Calculated properties

Crystal	Case	Method	Remark	Result
a free-standing (101) film of 8 cation layers cut from polar orthorhombic (Pca21) ZrO2	polar axis c, at +1.5% biaxial strain, with 1 × (OH⁻ added on the positive face and H⁺ added on the negative face) per 38 Å² cell	LDA on r2SCAN+rVV10 geometries	not checked against measurements; sensitive to the arrangement of H	vacuum level on the side the polarization points toward minus that on the opposite side 1.24 eV
a free-standing (011) film of 8 cation layers cut from polar orthorhombic (Pca21) HfO2	polar axis c, at +1.5% biaxial strain, with 1 × (OH⁻ added on the positive face and H⁺ added on the negative face) per 38 Å² cell	HSE06 on r2SCAN+rVV10 geometries	not checked against measurements; sensitive to the arrangement of H	vacuum level on the side the polarization points toward minus that on the opposite side 1.75 eV; ionisation potential shift relative to the clean slab (measured from the bulk valence band maximum, averaged over the two faces) 0.53 eV
unsupported (100) nanosheet comprising 6 cationic layers of orthorhombic Pca21-Hf₀.₅Zr₀.₅O₂	polar c axis, layer-by-layer Hf/Zr ordering, 2 adsorbed HCl per face per 26 Å² surface unit cell	r2SCAN on r2SCAN+rVV10 geometries	not checked against measurements; sensitive to the arrangement of H	vacuum level on the side the polarization points toward minus that on the opposite side -0.24 eV